Formula & System & Theory & Remark & Thermochemical onset at 0 K [eV] \\
\hline
gas-phase dissociative ionization e⁻ + AlMe2(NC4H8) → AlMe2 + NC4H8⁺ (rearranged) + 2 e⁻ & ligand: pyrrolidino & r²SCAN-D4//ωB97X-D3(BJ) & not checked against measurements & 9.11 \\
the gas-phase ion-pair formation e⁻ + VCl3(OtBu) → VCl2(OtBu)⁺ + Cl⁻ + e⁻ & - & ωB97M-V//ωB97X-D3(BJ) & not checked against measurements & 7.77 \\
gas-phase dissociative ionization e⁻ + NiF(iPr-amd) → Ni(iPr-amd) + F⁺ + 2 e⁻ & iPr-amd: N,N'-diisopropylacetamidinato & ωB97M-V//ωB97X-D3(BJ) & not checked against measurements & 22.46 \\
gas-phase dissociative ionization e⁻ + NbF5(PMe3) → NbF5⁺ + PMe3 + 2 e⁻ & - & r²SCAN-D4//ωB97X-D3(BJ) & not checked against measurements & 14.36 \\
gas-phase dissociative electron attachment e⁻ + PCl2(hmds) → PCl(hmds)⁻ + Cl & hmds: bis(trimethylsilyl)amido & r²SCAN-D4//ωB97X-D3(BJ) & not checked against measurements & 2.10 \\
gas-phase ion-pair formation e⁻ + NbCl4(OSiMe3) → NbCl3(OSiMe3)⁺ + Cl⁻ + e⁻ & - & B2GP-PLYP-D3(BJ)//ωB97X-D3(BJ) & not checked against measurements & 6.43 \\
gas-phase dissociative ionization e⁻ + Cu(acac)(py) → Cu(py) + acac⁺ (rearranged) + 2 e⁻ & acac: acetylacetonato, py: pyridine & B2GP-PLYP-D3(BJ)//ωB97X-D3(BJ) & not checked against measurements & 12.64 \\
gas-phase dissociative electron attachment e⁻ + Zr(NMe2)2 → Zr(NMe2) + NMe2⁻ & - & CCSD(T)//ωB97X-D3(BJ) & not checked against measurements; a ground state's spin is unsure & 3.33 \\
gas-phase dissociative ionization e⁻ + WCl4(OiPr)2 → WCl3(OiPr)2 + Cl⁺ + 2 e⁻ & - & r²SCAN-D4//ωB97X-D3(BJ) & not checked against measurements & 15.96 \\
the gas-phase dissociative ionization e⁻ + CoCp(py) → CoCp + pyridine⁺ + 2 e⁻ & py: pyridine & PBE0-D3(BJ)//ωB97X-D3(BJ) & not checked against measurements & 10.44 \\
gas-phase dissociative ionization e⁻ + Ti(C5Me5)H3 → Ti(C5Me5)H2⁺ + H + 2 e⁻ & - & B2GP-PLYP-D3(BJ)//ωB97X-D3(BJ) & not checked against measurements & 8.80 \\
gas-phase dissociative ionization e⁻ + CoCp(CO)(NMe3) → CoCp(CO)⁺ + NMe3 + 2 e⁻ & - & PBE0-D3(BJ)//ωB97X-D3(BJ) & not checked against measurements; a ground state's spin is unsure & 7.87 \\
gas-phase dissociative ionization e⁻ + NbCl5(SMe2) → NbCl4(SMe2)⁺ + Cl + 2 e⁻ & - & B2GP-PLYP-D3(BJ)//ωB97X-D3(BJ) & not checked against measurements & 10.09 \\
dissociative electron capture by Cr(C₆H₆) in the gas phase to form Cr⁻ and C₆H₆ & - & B2GP-PLYP-D3(BJ)//ωB97X-D3(BJ) & not checked against measurements & -0.21 \\
gas-phase dissociative ionization e⁻ + PtMe3(NH2) → PtMe2(NH2)⁺ + CH3 + 2 e⁻ & - & r²SCAN-D4//ωB97X-D3(BJ) & not checked against measurements & 9.06 \\
the gas-phase dissociative electron attachment e⁻ + LaEt3 → LaEt2 + C2H5⁻ & - & ωB97M-V//ωB97X-D3(BJ) & not checked against measurements & 3.04 \\
gas-phase dissociative electron attachment e⁻ + NiH(iPr-amd) → NiH + iPr-amd⁻ & iPr-amd: N,N'-diisopropylacetamidinato & ωB97M-V//ωB97X-D3(BJ) & not checked against measurements & 1.06 \\
the gas-phase dissociative ionization e⁻ + NbCl5(OMe2) → NbCl5 + Me2O⁺ + 2 e⁻ & - & PBE0-D3(BJ)//ωB97X-D3(BJ) & not checked against measurements & 10.28 \\
gas-phase dissociative electron attachment e⁻ + Co(C2Me2)(CO)2(NO) → Co(C2Me2)(CO)2⁻ + NO & C2Me2: 2-butyne & ωB97M-V//ωB97X-D3(BJ) & not checked against measurements; the double hybrid and the other functionals disagree; spin-contaminated & -0.38 \\
dissociative electron capture by gaseous SnF₄(PH₃) to form atomic fluorine and SnF₃(PH₃)⁻ (a loose cluster of fragments) & - & CCSD(T)//ωB97X-D3(BJ) & not checked against measurements & 0.78 \\
gas-phase dissociative ionization e⁻ + RhCp(CO)(thf) → Rh(CO)(thf)⁺ + Cp + 2 e⁻ & thf: tetrahydrofuran & PBE0-D3(BJ)//ωB97X-D3(BJ) & not checked against measurements; a ground state's spin is unsure & 9.43 \\
gas-phase EI fragmentation SnCl₃(OSiH₃) + e⁻ → [SiH₃O]⁺ (rearrangement ion) + SnCl₃ + 2e⁻ & - & CCSD(T)//ωB97X-D3(BJ) & not checked against measurements & 10.13 \\
gas-phase dissociative electron attachment e⁻ + SiF3(hmds) → SiF2(hmds) + F⁻ & hmds: bis(trimethylsilyl)amido & r²SCAN-D4//ωB97X-D3(BJ) & not checked against measurements & 3.58 \\
gas-phase ion-pair formation e⁻ + SiPhCl2 → SiPhCl⁺ + Cl⁻ + e⁻ & - & CCSD(T)//ωB97X-D3(BJ) & not checked against measurements & 7.93 \\
gas-phase dissociative ionization e⁻ + YCl3(NHMe2) → YCl3 + HNMe2⁺ + 2 e⁻ & - & CCSD(T)//ωB97X-D3(BJ) & not checked against measurements & 10.05 \\
gas-phase dissociative electron attachment e⁻ + NbF4(NEtMe) → NbF4 + NEtMe⁻ & - & B2GP-PLYP-D3(BJ)//ωB97X-D3(BJ) & not checked against measurements & 2.67 \\
gas-phase dissociative ionization e⁻ + SnH3(hmds) → SnH2(hmds)⁺ + H + 2 e⁻ & hmds: bis(trimethylsilyl)amido & PBE0-D3(BJ)//ωB97X-D3(BJ) & not checked against measurements & 9.45 \\
gas-phase ion-pair formation e⁻ + Nb(vinyl)F4 → NbF4⁻ + C2H3⁺ + e⁻ & - & CCSD(T)//ωB97X-D3(BJ) & not checked against measurements & 9.66 \\
gas-phase ion-pair formation e⁻ + MoCpCl2 → MoCpCl⁺ + Cl⁻ + e⁻ & - & CCSD(T)//ωB97X-D3(BJ) & not checked against measurements & 6.93 \\
gas-phase ion-pair formation e⁻ + Mo(NtBu)2(NMe2)2 → Mo(NtBu)2(NMe2)⁻ + NMe2⁺ (rearranged) + e⁻ & - & PBE0-D3(BJ)//ωB97X-D3(BJ) & not checked against measurements & 8.02 \\
gas-phase dissociative ionization e⁻ + AsMe2(NiPr2) → AsMe2 + NiPr2⁺ (rearranged) + 2 e⁻ & - & ωB97M-V//ωB97X-D3(BJ) & not checked against measurements & 6.95 \\
gas-phase dissociative ionization e⁻ + SiCl3(hmds) → SiCl2(hmds)⁺ (rearranged) + Cl + 2 e⁻ & hmds: bis(trimethylsilyl)amido & r²SCAN-D4//ωB97X-D3(BJ) & not checked against measurements & 10.10 \\